Computed values

Within r2SCAN+rVV10, PtAuBi<sub>2</sub> (R-3m, rhombohedral) (remark: doubtful: it includes the strain energy of another functional's geometry) is found to have a formation energy of -0.09 eV/atom.
Within MS2, CdS (R3m) (remark: doubtful: it includes the strain energy of another functional's geometry) is found to have a formation energy of -0.62 eV/atom. In the lab, CdS (greenockite, P63mc) shows a formation enthalpy of -161.9 kJ/mol (298.15 K).
Within PBEsol, BiVO<sub>4</sub> (Pbcn, orthorhombic) is found to have a formation energy of -2.01 eV/atom.
Within r2SCAN, Ta<sub>3</sub>Pt<sub>4</sub> (I4/mmm, tetragonal) is found to have a formation energy of -0.73 eV/atom.